First-principles data

We ran DD-r2SCANH on Al2SnTe in I-42d and found that its calculated largest energy gap near the Fermi level is 1.662 eV and its calculated electronic gap between occupied and empty levels is 1.662 eV.

We ran TASK on Hg substituting for Cd in Cd2Zn2SSe3 in Amm2 (1 in 8) and found that its calculated largest energy gap near the Fermi level is 2.091 eV and its calculated electronic gap between occupied and empty levels is 2.091 eV.

When InGaZnO4 in R3m is calculated with LDA+U, the calculated largest energy gap near the Fermi level is 1.751 eV and the calculated electronic gap between occupied and empty levels is 1.751 eV. Experiment gives InGaZnO4 (R-3m) a band gap of 3.5 eV (single crystal).

We ran DFT (PBEsol) on a neutral Ag vacancy in Ba2AgO6I in R-3 (40-atom cell) and found that its calculated largest energy gap near the Fermi level is 0.909 eV and its calculated electronic gap between occupied and empty levels is 0.000 eV.

We ran DD-RSH-CAM on Sn substituting for Al (Sn_Al) (site 2 of 2) in KAlS2 in C2 (1 in 8) (remark: doubtful) and found that its calculated largest energy gap near the Fermi level is 2.770 eV.

When a neutral Se interstitial (Se_i) in Rb2Ag2ZrSe2Te2 in C2 (36-atom cell) is calculated with DFT (LDA), the calculated largest energy gap near the Fermi level is 1.349 eV and the calculated electronic gap between occupied and empty levels is 1.349 eV.

When ZnBi2MnO6 in R3 is calculated with hybrid DFT (HSE06), the calculated largest energy gap near the Fermi level is 2.241 eV, the calculated electronic gap between occupied and empty levels is 2.241 eV and the largest atomic spin magnetic moment is 2.732 μ_B.

When AuAgF6 in P312 is calculated with HSE12s, the calculated largest energy gap near the Fermi level is 3.122 eV and the calculated electronic gap between occupied and empty levels is 3.122 eV.